Formula & Case & Theory & Remark & Result \\
\hline
SiH$_3$Cl* → SiH$_3$* + Cl* on NbSi$_2$(10$\bar{1}$2), Si-terminated, 7.8 CH$_3$O nm⁻² precoverage & 1.53 nm² cell & r2SCAN+rVV10//rev-vdW-DF2 & the same calculation in rev-vdW-DF2 missed its lab check on clean surfaces' barriers; the saddle has no imaginary mode on a rigid slab; the surface itself rearranges; the layer rearranges into a higher form than its reference, and a lower one may exist; the barrier may be too low, as DFT didn't follow the whole path; it binds differently on the clean surface & ΔE$_{TS}$ relative to the clean surface (gas-phase reference for both) 2.43 eV \\
amorphous In-Ga-Zn oxide (In:Ga:Zn = 2:1:1) & O atom (bonded to 2 Ga and 1 Zn; to 1 In, 2 Ga and 1 Zn without the defect; 2.65 Å from the defect) at interstitial H (charge -1; as a hydroxyl; nearest metals Ga at 2.4 Å, In at 2.5 Å, Ga at 2.7 Å, Zn at 2.7 Å and In at 2.7 Å) & r2SCAN meta-GGA & such values missed their lab check; a learned potential made the glass; metals trap two of the electrons, and in HSE06 such forms are almost never as stable as charge +1; includes a lasting rearrangement of the glass & ¹⁷O quadrupolar coupling constant C_Q -3.15 MHz; η$_Q$ 0.83 \\
beta-SiC & point defect $\mathrm{O_{C}}$, net spin 0 μB at charge +2 and 1 μB at charge +1 & DD-r2SCAN & - & (2+/+) thermodynamic transition level above the valence band edge 2.13 eV; (2+/+) thermodynamic transition level below the conduction band edge 0.47 eV \\
CH$_2$CH$_2$I/Ru(0001) (methylcyclopentadienyl precoverage 1.9 nm⁻²) & 1.59 nm² cell & rev-vdW-DF2 & an adsorbed state may be short-lived & shortest C-Ru distance (adsorbate C, surface Ru) 2.18 angstrom; shortest I-Ru distance (adsorbate I, surface Ru) 2.65 angstrom; longest intra-adsorbate C-H bond length 1.11 angstrom; C–C bond length in the adsorbate 1.49 angstrom; r(C–I) within the adsorbate 2.28 angstrom \\
amorphous InGaZnO_x (In/Ga/Zn molar ratio 1/2/1) & O atom (bonded to 1 In and 2 Ga; 3.39 Å from the defect) at interstitial H (charge -1; as H on metal; nearest metals In at 1.7 Å, Ga at 2.5 Å, Ga at 3.1 Å, Ga at 3.1 Å and In at 3.2 Å) & LAK on r2SCAN geometries & such values missed their lab check; a learned potential made the glass; usually not the lowest form at this charge & ¹⁷O quadrupolar coupling constant C_Q 5.28 MHz \\
the reaction AlH3(N(CH3)3)* → AlH3* + N(CH3)3* on Al/Sc-terminated Al3Sc(111) precovered with 3.4 N(CH3)2 per nm² & 1.16 nm² cell & harmonic transition-state theory on optB88-vdW//rev-vdW-DF2 & the same calculation in rev-vdW-DF2 missed its lab check on clean surfaces' barriers; the layer rearranges into a higher form than its reference, and a lower one may exist; only an estimate, as no saddle converged; may be too fast, as any rise to the separated fragments isn't counted & log10 of the probability of reaction per impinging gas molecule at 300 °C, provided the layer does not block it -2.9 \\
CHCCHCHO* dissociation into CCHCHO* and CH* on Pt(111) & - & r2SCAN+rVV10//rev-vdW-DF2 & not checked against measurements & reaction energy at infinite separation of the adsorbed species -0.81 eV \\
interstitial Cu near the interface of SiO2 on Si3N4 & 0.5 Å into the amorphous SiO2 from interface 2, bonded to 2 N + 2 O at charge +2, bonded to 1 N + 1 O + 2 Si at charge -1 & HSE06 hybrid DFT & one site in one model; not converged with the cell's size; its depth differs with its charge; this method missed its lab check & +1/-1 trap level above the valence band edge of amorphous Si$_3$N$_4$ 3.12 eV; thermodynamic transition level (+1/-1), energy below the conduction band minimum of amorphous Si$_3$N$_4$ 1.32 eV; +1/-1 trap level above the valence band edge of amorphous SiO$_2$ 5.45 eV; thermodynamic transition level (+1/-1), energy below the conduction band minimum of amorphous SiO$_2$ 2.02 eV \\
monoclinic Ga$_2$O$_3$ & $\mathrm{Mg_{Ga}}$-$\mathrm{v_{Ga}}$, on the Ga site with 4 O neighbours at a mean 1.84 Å and the Ga site with 4 O neighbours at a mean 1.84 Å, net spin 1 μB at charge +1 and 2 μB at charge 0, in a metastable form at charge 0 & r2SCAN meta-GGA & the same atoms are lower as another defect; one charge is never the lowest (negative U); the pair isn't bound at some charges; this method missed its lab check & (+/0) thermodynamic transition level above the valence band edge 0.56 eV; (+/0) thermodynamic transition level below the conduction band edge 2.47 eV \\
hexagonal GeO$_2$ & point defect $\mathrm{Au_{Ge}}$ & HSE06 hybrid DFT & - & d$_{min}$(Au–O), q = -3 1.99 angstrom; distance of the Au atom from the lattice site, charge -3 1.19 angstrom \\
gaseous Co(MeCp)(chd) & name: (1,3-cyclohexadiene)(methylcyclopentadienyl)cobalt & G0W0@ωB97X-D3(BJ)//ωB97X-D3(BJ) & not checked against measurements & ionization energy of occupied level 1, counted from the highest, degenerate levels grouped 7.1 eV; ionization energy of occupied level 2, counted from the highest, degenerate levels grouped 7.3 eV; ionization energy of occupied level 3, counted from the highest, degenerate levels grouped 7.7 eV; ionization energy of occupied level 4, counted from the highest, degenerate levels grouped 8.2 eV; ionization energy of occupied level 5, counted from the highest, degenerate levels grouped 8.3 eV; ionization energy of occupied level 6, counted from the highest, degenerate levels grouped 9.0 eV \\
Si(110), with one H on each top Si atom, after replacing 7.2 H per nm² by I & removal of one surface atom as SiI4(g), 1.25 nm² cell & r2SCAN+rVV10 & not checked against measurements; a rebuilt layer, which a real surface needn't reach; an upper bound & ΔE$_{removal}$ at the most favorable site found, with any ligands drawn from the surface 5.11 eV \\